GGA-PBEsol run on ZnRh₂Ba in R3m finished: DOS near E_F (about ±0.2 eV) = 0.998 states/eV per atom, mean carrier speed at the Fermi energy = 2.002 10⁵ m/s, arithmetic mean of the Voigt and Reuss shear moduli = 25.71 GPa, aggregate Young's modulus Y (VRH) = 69.28 GPa, second-order elastic constant C11 = 191.2 GPa, second-order elastic constant C12 = 88.23 GPa